Q: What does r2SCAN ΔSCF on r2SCAN+rVV10 geometries give for a surface O atom (bonded to H and Si, and to Nb of the adsorbate; donating an H bond to O; level with the adsorbate-free surface's top heavy atom) beside intact adsorbed Nb(OEt)5 on α-cristobalite SiO₂(101) surface with 4.9 single silanol groups per nm² (coverage 0.61 per nm²) (remark: its lab check passed, but had no case like this)?
A: The core-level O 1s binding energy (from the vacuum level of the adsorbate-free surface, calibrated to one measured line) is 538.79 eV, the core-level O 1s binding-energy shift (relative to the substrate's own line) is 0.82 eV, the initial-state part of the O 1s shift (relative to the substrate's own line) is 0.75 eV and the final-state (screening) part of the O 1s shift (relative to the substrate's own line) is 0.07 eV.